Task: estimate the r²SCAN+rVV10 result for anatase-phase TiO₂ with 1 Er substituted for Ti and 1 H inserted interstitially in a cell of 8 formula units (lowest-energy arrangement identified, unstressed, Cm, a ≤ b in the ideal anatase setting) (remark: this method missed its lab check; functionals disagree on whether it's polar; the cell is polar, so this may be a frozen ferroelectric's response).
Answer: soft-mode frequency along a 144 cm-1, soft-mode frequency along b 47 cm-1, soft-mode frequency along c 273 cm-1, soft-mode share of the ionic permittivity along a 0.11, soft-mode share of the ionic permittivity along b 0.40 and soft-mode share of the ionic permittivity along c 0.15

Q: What does r²SCAN+rVV10 give for Sr₂TiO₄ (Ruddlesden-Popper) ((001) film at +3% biaxial strain, space group Fmm2, the ideal Ruddlesden-Popper cell's axes a ≤ b) (remark: this method missed its lab check; functionals give different space groups; the cell is polar, so this may be a frozen ferroelectric's response; r2SCAN+rVV10 missed a lab check of how strain shifts anatase's soft mode)?
A: The soft-mode frequency along a is 83 cm-1, the soft-mode frequency along b is 83 cm-1, the soft-mode frequency along c is 220 cm-1, the soft-mode share of the ionic permittivity along a is 0.63, the soft-mode share of the ionic permittivity along b is 0.63 and the soft-mode share of the ionic permittivity along c is 0.31.

Q: What does r²SCAN+rVV10 give for the 8-formula-unit BaTiO₃ perovskite supercell with 6 Sn substituted for Ti (single SQS, zero stress, space group P4mm, pseudocubic axes a ≤ b ≤ c) (remark: this method missed its lab check)?
A: The soft-mode frequency along a is 224 cm-1, the soft-mode frequency along b is 224 cm-1, the soft-mode frequency along c is 135 cm-1, the soft-mode share of the ionic permittivity along a is 0.40, the soft-mode share of the ionic permittivity along b is 0.40 and the soft-mode share of the ionic permittivity along c is 0.13.

Q: What does DFT (PBEsol) give for rs-SrO (stress-free, space group Fm-3m, pseudocubic axes a ≤ b ≤ c) (remark: the same calculation in r2SCAN+rVV10 missed its lab check)?
A: The soft-mode frequency along a is 203 cm-1, the soft-mode frequency along b is 203 cm-1, the soft-mode frequency along c is 203 cm-1, the soft-mode share of the ionic permittivity along a is 1, the soft-mode share of the ionic permittivity along b is 1 and the soft-mode share of the ionic permittivity along c is 1.